GGA-PBEsol predicts that Zn diffusing along the (101̄1)[12̄10] STGB of hcp Ru (remark: the same calculation in r2SCAN missed its lab check) has a Q along [12̄10] (formation + migration) of 4.04 eV, a Q along [101̄2̄] (formation + migration) of 4.72 eV, a minimum activation energy over directions, referenced to bulk diffusion of -0.95 eV and a lowest grain-boundary diffusion activation energy relative to bulk, including the segregation energy of -1.51 eV.